* gaseous [Hf(OH)4]2: PBE0-D3(BJ) min. d(Hf-O) (central atom–ligand) 1.927 Å, largest Hf-O separation between central Hf and a ligand O 2.170 Å, IAO partial charge of the central Hf atom 1.65 e, Bader partial charge on the Hf centre 2.75 e, r(M···M) between the two central atoms 3.564 Å
* reaction of the NH₂O⁻ anion with Ge(SiH₃)(OH)₂–SiH₃ (model compound for SiGe) that cleaves the Ge–Si linkage in water, 3 further explicit waters, etchant at 1 mol/L, associative path: ωB97M-V/C-PCM//B3LYP-D4 (remark: this method missed its lab check; ωB97M-V's barriers for Ge and SiGe are far above those from measured etch rates) ΔG‡(25 °C, largest rise from reactants or any earlier minimum) 77.6 kJ/mol, common logarithm of the transition-state theory (TST) rate per bond per second in 1 molar etchant at 25 °C -0.8
* Na/Ga co-substituted wurtzite ZnO with cation-site fractions of 4.17% Na and 4.17% Ga, stress-free, one quasi-random Zn44Na2Ga2O48 cell, single domain: r2SCAN+rVV10 (remark: this method missed its lab check) 33 component of the piezoelectric strain tensor d 13.0 pm/V, 31 component of the piezoelectric strain tensor d -6.4 pm/V, 15 component of the piezoelectric strain tensor d -14.2 pm/V, effective piezoelectric coefficient d33,f of a clamped film along c 6.20 pm/V
* β-Si₃N₄(0001) with 6.0 × 10¹⁴ cm⁻² OH and 6.0 × 10¹⁴ cm⁻² NH, reaction O-H* + Ru(cymene)(chd) → O-Ru(chd)(cymene·H)* (Ru(cymene)(chd) = (1,3-cyclohexadiene)(p-cymene)ruthenium), 1.50 nm² cell: ωB97M-V//r2SCAN+rVV10 (remark: not checked against measurements; the slab has a lower form) energy of the adsorbed products relative to the separated reactants, with surface annealing -0.10 eV
* dissociative electron ionisation of an isolated MoH₂Cl₄ molecule giving neutral MoH₂Cl₃, Cl⁺ and 2 outgoing electrons: ωB97M-V//ωB97X-D3(BJ) (remark: not checked against measurements; the neutral has a lower form) E_th (thermochemical, 0 K) 14.71 eV
* standard-density a-SiO₂ network prepared by the bond-switch technique, one NH3 molecule, at one cell's bottleneck, in a ring of 7 Si and 7 O atoms, centred 1.94 Å from the nearest atom of the undisturbed glass, closest contact H to O 1.79 Å, at the transition state: r2SCAN+rVV10 (remark: the glass is a bond-switching model) ω_harm of the guest (highest mode, fixed host) 3520 cm⁻¹, rigid-host harmonic frequency ω of guest mode 2 (in descending order of frequency) 3460 cm⁻¹, 3rd highest harmonic normal-mode frequency of the gas species with the glass network fixed 3350 cm⁻¹, rigid-host harmonic frequency ω of guest mode 4 (in descending order of frequency) 1640 cm⁻¹, rigid-host harmonic frequency ω of guest mode 5 (in descending order of frequency) 1640 cm⁻¹, rigid-host harmonic frequency ω of guest mode 6 (in descending order of frequency) 1370 cm⁻¹
* IGZO (No. 10), oxygen-site phosphorus, Ga and Zn ordered in rows, charge -1, Cs symmetry: DFT (r2SCAN) (remark: the structure may be metastable in r2SCAN) phosphorus–zinc bond distance in the defect center 2.158 Å, net spin magnetic moment 0 Bohr magnetons
* In interstitial in hydrogenated amorphous silicon (a-Si:H, 10 at.% H), charge +2, mean over cells' lowest sites: DFT (r2SCAN) (remark: a learned potential made the glass; charge or spin leaves the guest in some cells) net magnetic moment (spin) 1 Bohr magnetons
* gaseous Zn(iPr)⁺, singlet, cation of: isopropylzinc: ωB97X-D3(BJ) zero-point energy 2.535 eV
* Ruddlesden-Popper-type Sr₄Ti₃O₁₀, (001) film at -3% biaxial strain, space group Cmce, the ideal Ruddlesden-Popper cell's axes a ≤ b: DFT (LDA) (remark: the same calculation in r2SCAN+rVV10 missed its lab check; the Ruddlesden-Popper cell can't hold tilts that may lower it; r2SCAN+rVV10 missed a lab check of how strain shifts anatase's soft mode) soft-mode frequency ω_s in the a direction 215 cm⁻¹, soft TO mode frequency for E ∥ b 215 cm⁻¹, frequency of the c-polarised soft phonon 123 cm⁻¹, fractional soft-mode contribution to ε_ion along a 0.13, b-axis soft-mode contribution normalized to the b-axis ionic dielectric constant 0.13, soft-mode fraction of the ionic dielectric tensor component ε_ion,cc 0.14
* gas-phase ion-pair dissociation e⁻ + SiOI₂ → SiOI⁺ + I⁻ + e⁻: PBE0-D3(BJ)//ωB97X-D3(BJ) (remark: not checked against measurements) E_th (thermochemical, 0 K) 8.57 eV
* O-site Cl dopant in amorphous InGaZnO (In/Ga/Zn = 2/1/1), at an O site originally bonded to Zn at 1.99 Å, Zn at 2.02 Å, In at 2.15 Å, In at 2.17 Å, Fermi level at the conduction band minimum, against ½Cl2 and ½O2: DD-PBE0 (remark: a learned potential made the glass; not checked against measurements; one site in one model; includes a lasting rearrangement of the glass) formation energy in charge state -1 2.26 eV
* sphalerite-type AlN with Ca and Si occupying 16.7% and 16.7% of the cation sublattice, respectively, stress-free, one quasi-random Al32Ca8Si8N48 cell: r2SCAN+rVV10 (remark: not checked against measurements) unit-cell edge length a 4.466 Å
* B2 ZrRu, r2SCAN structure: hybrid DFT (HSE06) Sharvin conductance per unit area through the (001) plane 0.388 ×10¹⁵ S/m², Sharvin conductance per unit area through the (110) plane 0.383 ×10¹⁵ S/m², Sharvin conductance per unit area through the (111) plane 0.383 ×10¹⁵ S/m²
* the reaction CH2CHCCH2* → CH2CHCCH* + H* on Ir(211): RPBE//rev-vdW-DF2 barrier height from the adsorbed reactant to the transition state 0.81 eV
* H-covered Si(001)-2×1, reaction H* + H* → H2(g) (recombinative desorption) at neighbouring atoms of two dimers in one row (Si-H and Ge-H), 2.36 nm² cell: RPBE//r2SCAN+rVV10 (remark: not checked against measurements) E_rxn to fully separated products 1.74 eV, ΔE_r to the adsorbed product state, prior to desorption 1.76 eV, product desorption energy -0.02 eV